DFT results

Calculations on H solute at the Ir Σ5(310)[001] STGB (fcc) (1.07 at/nm² of solute) with DFT (PBEsol) (remark: the same calculation in r2SCAN missed its lab check) yield a most negative segregation energy among the sites, from the most stable site in bulk Ir (negative = attractive) of -0.76 eV.